First-principles data

compound; symmetry; case; theory; shortest Al–N bond length at peak stress among bonds present in the unstrained crystal [Å]; length of the longest original Al–N bond at the stress maximum [Å]; shortest Sc–N bond length at peak stress among bonds present in the unstrained crystal [Å]; length of the longest original Sc–N bond at the stress maximum [Å]
AlN; P6_3mc; ordered alloy with Sc substituting for 1 of 8 Al atoms, wurtzite, charge-neutral Al7ScN8 supercell, space group P3m1, uniaxial tension along [0001], other stress components relaxed; DFT-r2SCAN; 1.89; 2.38; 2.06; 2.28